- orthorhombic Au4GeKSn (Ima2, No. 46): PET-OMAD-S (machine-learned potential) (remark: doubtful: the cell and its end members may not have kept one structure) ΔH_mix relative to KAu4Sn2 (I4/mcm) and KAu4Ge2 (I4/mcm) 4.180 meV/atom